Calculated properties

the study of doping limits (r²SCAN, against HSE06's band edges) run on monoclinic Li1 O8 Ta3 (P2₁/c, no. 14) finished: n-type doping limit below the conduction-band bottom = 0.21 eV, p-type doping limit above the valence-band top = 2.23 eV
the study of doping limits (r²SCAN+rVV10, against HSE06's band edges) run on triclinic Ge4 S1 Se3 (P1̄, no. 2) finished: n-type doping limit below the conduction-band bottom = 0.57 eV, p-type doping limit above the valence-band top = -0.31 eV
the study of doping limits (r²SCAN, against HSE06's band edges) run on monoclinic Cd1 Cu2 Se3 Sn1 Te1 (Cm, no. 8) finished: n-type doping limit below the conduction-band bottom = 0.02 eV, p-type doping limit above the valence-band top = 0.07 eV
the study of doping limits (r²SCAN, against HSE06's band edges) run on CdAlBiTe (R3m) finished: n-type doping limit below the conduction-band bottom = -0.51 eV, p-type doping limit above the valence-band top = 0.19 eV
the study of doping limits (r²SCAN, against HSE06's band edges) run on cubic Mg3 O4 Zn1 (Pm3̄m, no. 221) finished: n-type doping limit below the conduction-band bottom = 0.81 eV, p-type doping limit above the valence-band top = -0.25 eV
the study of doping limits (r²SCAN, against HSE06's band edges) run on Hg2CdTe3 (Cc) finished: n-type doping limit below the conduction-band bottom = -0.60 eV, p-type doping limit above the valence-band top = -0.27 eV
the study of doping limits (r²SCAN, against HSE06's band edges) run on cubic Bi1 Rh1 Se1 (P2₁3, no. 198) finished: n-type doping limit below the conduction-band bottom = -0.63 eV, p-type doping limit above the valence-band top = -0.43 eV
the study of doping limits (r²SCAN, against HSE06's band edges) run on tetragonal Be1 P4 Si2 Zn1 (I4̄, no. 82) finished: n-type doping limit below the conduction-band bottom = -0.11 eV, p-type doping limit above the valence-band top = 0.10 eV